First-principles data

r2SCAN run on amorphous indium zinc oxide with an atomic In:Zn ratio of 1:2, O atom (bonded to 1 In and 3 Zn; 2.90 Å from the defect) at an O vacancy with one H 4.2 Å away (charge -1; as H on metal; the missing O was bonded to 2 In and 2 Zn; the metals nearest to the vacant site are In at 1.6 Å, Zn at 2.0 Å, Zn at 2.5 Å, In at 3.1 Å and Zn at 3.3 Å) (remark: such values missed their lab check; a learned potential made the glass; it may ionize in a larger cell; metals trap two of the electrons, and in HSE06 such forms are almost never as stable as charge +1) finished: ¹⁷O quadrupolar coupling constant C_Q = 3.72 MHz, EFG asymmetry parameter η = 0.86
r2SCAN run on amorphous indium gallium oxide with an atomic In:Ga ratio of 1:1, O atom (bonded to 2 In and 2 Ga; 3.32 Å from the defect) at an O vacancy holding one H (charge +1; as H on metal; the missing O was bonded to 1 In and 2 Ga; nearest metals Ga at 1.6 Å, In at 2.1 Å, Ga at 2.1 Å, In at 3.5 Å and Ga at 3.7 Å) (remark: such values missed their lab check; a learned potential made the glass; the sign means little, as η is near 1) finished: ¹⁷O quadrupolar coupling constant C_Q = 2.47 MHz, EFG asymmetry parameter η = 0.98
r2SCAN run on amorphous Ga-Zn oxide (Ga:Zn = 1:2), O atom (bonded to 1 Ga and 2 Zn; 2.96 Å from the defect) at interstitial H (charge -1; as H on metal; nearest metals Zn at 1.6 Å, Zn at 1.7 Å, Ga at 2.7 Å, Zn at 3.0 Å and Ga at 3.5 Å) (remark: such values missed their lab check; a learned potential made the glass; usually not the lowest form at this charge; includes a lasting rearrangement of the glass) finished: ¹⁷O quadrupolar coupling constant C_Q = 4.84 MHz, EFG asymmetry parameter η = 0.62
LAK on r²SCAN geometries run on amorphous gallium zinc oxide with an atomic Ga:Zn ratio of 5:1, O atom (bonded to 3 Ga; 3.33 Å from the defect) at interstitial H (charge -1; as a hydroxyl; nearest metals Ga at 2.4 Å, Zn at 2.5 Å, Zn at 2.5 Å, Ga at 2.6 Å and Ga at 2.7 Å) (remark: such values missed their lab check; a learned potential made the glass; metals trap two of the electrons; includes a lasting rearrangement of the glass) finished: ¹⁷O quadrupolar coupling constant C_Q = 6.14 MHz